Simulation summary

[LDA] triclinic Sn₂Ge₄SeTe₅ (P1, #1), neutral Te monovacancy (VTe) (site 5 of 5), 24-atom cell, μi = μi(pure element): formation enthalpy = 1.59 eV
[PBEsol] GaAl4P2As3 (R3m), neutral P-on-As antisite (site 2 of 3), 70-atom cell, from the pure elements: formation enthalpy = -0.30 eV
[PET-OMAD-S (machine-learned potential)] BaLaPt8B2 (P6/mmm), neutral Pt vacancy (6-fold site), 36-atom cell, from the pure elements: formation enthalpy = 0.44 eV
[MACE-MPA-0 (machine-learned potential)] braggite PdPt₃S₄, neutral Pt monovacancy (VPt) (site 1 of 2), 32-atom cell, μi = μi(pure element): formation enthalpy = 1.37 eV
[HSE06] trigonal La₃RhAl₃Ge₂ (P31m, #157), neutral Al antisite on the Ge site (AlGe), 27-atom cell, μi = μi(pure element) (remark: doubtful: it includes the strain energy of another functional's geometry): formation enthalpy = 1.08 eV
[HSE06] rhombohedral IrCoNi₂Al₄ (R3̄m, #166), neutral Ir monovacancy (VIr), 32-atom cell, μi = μi(pure element) (remark: doubtful: it includes the strain energy of another functional's geometry): formation enthalpy = 2.21 eV
[LDA] tetragonal Cs₂HgF₅ (P4/mmm, #123), neutral F monovacancy (VF) (5-fold site), 32-atom cell, μi = μi(pure element): formation enthalpy = 1.35 eV
[BEEF-vdW] Ni9Ge2As (P4/mmm), neutral As vacancy, 48-atom cell, from the pure elements (remark: doubtful: it includes the strain energy of another functional's geometry): formation enthalpy = 1.71 eV
[optPBE-vdW] IrPd3Ni4Si8 (Cm), neutral Pd vacancy (next to 2 Ni, 2 Pd and 6 Si), 32-atom cell, from the pure elements (remark: doubtful: it includes the strain energy of another functional's geometry): formation enthalpy = 1.54 eV
[SevenNet-0 (machine-learned potential)] Rh3Ga4 (R-3m), neutral Ga vacancy (11-fold site), 28-atom cell, Rh-rich: formation enthalpy = 0.77 eV
[HSE06] Ga2Al6N7P (P3m1), neutral N vacancy (site 6 of 7), 48-atom cell, from the pure elements (remark: doubtful: it includes the strain energy of another functional's geometry): formation enthalpy = 5.57 eV
[LDA] Mo2VO6 (P42/mnm), neutral Mo-on-V antisite, 36-atom cell, from the pure elements (remark: doubtful: it includes the strain energy of another functional's geometry): formation enthalpy = 1.65 eV
[optB88-vdW] monoclinic B₆P₅Sb (Cm, #8), neutral Cu interstitial defect (Cuᵢ), 48-atom cell, μi = μi(pure element) (remark: doubtful: it includes the strain energy of another functional's geometry): formation enthalpy = 4.44 eV
[r²SCAN] trigonal ordered Cd₀.₅Hg₀.₅S₀.₂₅Se₀.₇₅ (P3m1, #156), neutral S antisite on the Se site (SSe) (site 1 of 3), 32-atom cell, μi = μi(pure element): formation enthalpy = -0.06 eV
[HSE06] hexagonal Zr₂PtPdAl₂ (P6̄m2, #187), neutral Zr monovacancy (VZr), 36-atom cell, μi = μi(pure element) (remark: doubtful: it includes the strain energy of another functional's geometry): formation enthalpy = 2.03 eV
[r²SCAN+rVV10+SOC] Y₂GeCl₂, neutral Y monovacancy (VY) in a sheet, 45-atom cell, μi = μi(pure element) (remark: doubtful: it includes the strain energy of another functional's geometry): formation enthalpy = 5.00 eV
[HSE06] monoclinic ordered Sn₀.₂Ge₀.₂Si₀.₆ (C2/m, #12), neutral Si monovacancy (VSi) (next to 1 Ge and 3 Sn), 30-atom cell, μi = μi(pure element) (remark: doubtful: it includes the strain energy of another functional's geometry): formation enthalpy = 1.64 eV
[rVV10] TaWMoSe6 (Cm), neutral Se vacancy (site 1 of 6), 27-atom cell, from the pure elements: formation enthalpy = 2.72 eV
[mBEEF] rhombohedral Mo₇Cr (R3̄m, #166), neutral Mo antisite on the Cr site (MoCr), in the chromium-rich limit, using a cell of 32 atoms (remark: doubtful: it includes the strain energy of another functional's geometry): formation enthalpy = -0.77 eV
[mBEEF] orthorhombic ordered TiTa₀.₅Nb₀.₅C₂ (Pmmm, #47), neutral Nb monovacancy (VNb), 32-atom cell, μi = μi(pure element) (remark: doubtful: it includes the strain energy of another functional's geometry): formation enthalpy = 6.26 eV
[BLYP] orthorhombic Ta₂O₅ (Cmcm, #63), neutral O monovacancy (VO) (site 2 of 3), in the oxygen-rich limit, using a cell of 42 atoms (remark: doubtful: it includes the strain energy of another functional's geometry): formation enthalpy = 5.73 eV
[r²SCAN] hexagonal LaRh₆Si₃Sb (P6̄m2, #187), neutral Si monovacancy (VSi), 33-atom cell, μi = μi(pure element): formation enthalpy = 3.26 eV
[PET-OMAD-S+D3(BJ) (machine-learned potential)] tetragonal ordered Cd₀.₂₅Hg₀.₅Zn₀.₂₅Te (P4̄m2, #115), neutral native Te interstitial (Teᵢ), 32-atom cell, μi = μi(pure element): formation enthalpy = 1.34 eV
[r²SCAN+rVV10] rhombohedral Sc₃Ni₈In (R3m, #160), neutral Ni antisite on the Sc site (NiSc) (next to 12 Ni and 4 Sc), 36-atom cell, μi = μi(pure element) (remark: doubtful: it includes the strain energy of another functional's geometry): formation enthalpy = 1.33 eV